DFT-HSE06 run on La2NiGa [P4/mmm, #123] finished: lowest optical phonon at the zone centre (negative if imaginary) = 60.36 cm⁻¹
PBEsol+D3(BJ) run on γ-H4NI finished: lowest optical phonon at the zone centre (negative if imaginary) = 56.76 cm⁻¹
DFT (LDA) run on TaNi2Si2 [I4/mmm, #139] finished: lowest optical phonon at the zone centre (negative if imaginary) = 137.2 cm⁻¹
vdW-DF-cx run on TlNaCdSnS4 [I-4, #82] (remark: doubtful: it relaxed to a cell whose proportions differ from the given one's by over 8%) finished: lowest optical phonon at the zone centre (negative if imaginary) = -35.23 cm⁻¹
DFT-PBEsol run on ordered AlP0.4As0.4Sb0.2 [I-4m2, #119] finished: lowest optical phonon at the zone centre (negative if imaginary) = 59.30 cm⁻¹
DFT-HSE06 run on Mg2AuCu3 [R-3m, #166] finished: lowest optical phonon at the zone centre (negative if imaginary) = 66.94 cm⁻¹
PET-OMat-S (machine-learned potential) run on VPd3 [Pm-3m] (remark: not the ground state) finished: lowest optical phonon at the zone centre (negative if imaginary) = 133.3 cm⁻¹
DFT-PBEsol run on Cu10InSn [C2/m], -2.4% biaxial strain in the (010) plane finished: lowest optical phonon at the zone centre (negative if imaginary) = 37.21 cm⁻¹
SevenNet-0 (machine-learned potential) run on Ta5W [P-3m1, #164] finished: lowest optical phonon at the zone centre (negative if imaginary) = 67.71 cm⁻¹
DFT-HSE06 run on TaWInC [P-6m2, #187] finished: lowest optical phonon at the zone centre (negative if imaginary) = 52.15 cm⁻¹
DFT-HSE06 run on In2Al2NP3 [Pmm2, #25], +3% uniaxial strain along [010], other dimensions held finished: lowest optical phonon at the zone centre (negative if imaginary) = 73.39 cm⁻¹
DFT-r2SCAN run on Sc6Sb2PS3 [C2/m, #12], on the lattice of Sc6As2PS3 finished: lowest optical phonon at the zone centre (negative if imaginary) = 98.40 cm⁻¹
DFT-r2SCAN run on SnGeSi [C2/m, #12], -2.4% biaxial strain in the (100) plane, other dimensions held finished: lowest optical phonon at the zone centre (negative if imaginary) = 56.49 cm⁻¹
r²SCAN+D3(BJ) run on ordered ZrS2Br1.5Cl0.5 [P1, #1] finished: lowest optical phonon at the zone centre (negative if imaginary) = 69.05 cm⁻¹
DFT-r2SCAN run on PdCoO2 delafossite finished: lowest optical phonon at the zone centre (negative if imaginary) = 162.2 cm⁻¹
DFT-PBEsol run on Cs2SrMgBi2 [P-4m2, #115] finished: lowest optical phonon at the zone centre (negative if imaginary) = 39.44 cm⁻¹
DFT-HSE06 run on Rb2InBiI6 [R3, #146] finished: lowest optical phonon at the zone centre (negative if imaginary) = 24.03 cm⁻¹
DFT-r2SCAN run on Ga4Al2NSb5 [P3m1, #156] finished: lowest optical phonon at the zone centre (negative if imaginary) = -110.0 cm⁻¹
DFT-r2SCAN run on Lu3FeSb [Pm-3m, #221] finished: lowest optical phonon at the zone centre (negative if imaginary) = 50.85 cm⁻¹
PET-OMat-S+D3(BJ) (machine-learned potential) run on As4Se3Te3 [Cm] finished: lowest optical phonon at the zone centre (negative if imaginary) = 36.74 cm⁻¹
DFT-r2SCAN run on ordered Sc0.75Ga0.25N [Cmmm, #65], -1.5% biaxial strain in the (010) plane, other dimensions held finished: lowest optical phonon at the zone centre (negative if imaginary) = 92.35 cm⁻¹
rVV10 run on Sn2S3 [C2/m, #12] (remark: doubtful: it relaxed to a cell whose proportions differ from the given one's by over 8%) finished: lowest optical phonon at the zone centre (negative if imaginary) = 25.84 cm⁻¹
DFT-PBEsol run on ordered Hf0.5Ti0.5Al [P4/mmm, #123], +4.5% shear strain between [001] and [110] finished: lowest optical phonon at the zone centre (negative if imaginary) = 203.7 cm⁻¹
MACE-MPA-0 (machine-learned potential) run on W4VN5 [P-6m2, #187] finished: lowest optical phonon at the zone centre (negative if imaginary) = 68.41 cm⁻¹
MACE-MPA-0 (machine-learned potential) run on Mn5As [Cmmm], on the lattice of Co5As finished: lowest optical phonon at the zone centre (negative if imaginary) = 100.7 cm⁻¹
MACE-MPA-0 (machine-learned potential) run on CoNi5 [P4/mmm, #123], -1.6% uniaxial strain along [110] finished: lowest optical phonon at the zone centre (negative if imaginary) = 106.6 cm⁻¹
DFT-PBEsol run on Hf2MoTiN2 [Amm2, #38] finished: lowest optical phonon at the zone centre (negative if imaginary) = -35.77 cm⁻¹
DFT-PBEsol run on Cs2SnCl5Br [I4mm, #107] finished: lowest optical phonon at the zone centre (negative if imaginary) = 39.96 cm⁻¹, mean electronic relative permittivity = 3.074, long-wavelength refractive index (mean over directions) = 1.753
PET-OMAD-S (machine-learned potential) run on In2BiSbSe4 [P2/m, #10] finished: lowest optical phonon at the zone centre (negative if imaginary) = 40.96 cm⁻¹
rVV10 run on A15 Ti3Pt finished: lowest optical phonon at the zone centre (negative if imaginary) = 110.3 cm⁻¹
DFT-PBEsol run on SrCu2Ge [R-3m, #166] finished: lowest optical phonon at the zone centre (negative if imaginary) = 60.41 cm⁻¹, resistivity from phonons at 300 K (in the basal plane) = 16.03 μΩ cm, resistivity from phonons at 300 K (along c) = 45.45 μΩ cm, electron-phonon coupling constant λ = 0.472, electrons' mean free path at 300 K = 7.867 nm
MACE-MPA-0 (machine-learned potential) run on KAlO2 [Pna2_1, #33], on the lattice of AgAlO2 finished: lowest optical phonon at the zone centre (negative if imaginary) = -82.70 cm⁻¹